{"compound": "HfPd4Te5Se5", "space_group": "P3m1", "system": "neutral Se vacancy (site 1 of 5), 45-atom cell, from the pure elements", "method": "rev-vdW-DF2", "defect formation energy [eV]": 1.09}
{"compound": "AgIn4SbSe8", "space_group": "No. 160", "system": "neutral vacancy on the Se sublattice (next to 3 In and 1 Sb), 28-atom cell, chemical potentials of the pure elements", "method": "vdW-DF2", "remark": "doubtful: it includes the strain energy of another functional's geometry", "defect formation energy [eV]": 0.02}